Computed values

With DFT-PBEsol, we obtain for CsRbZnTe [I-4m2, no. 119] (remark: doubtful: two programs disagree under PBEsol) a volume of 40 Å³/atom.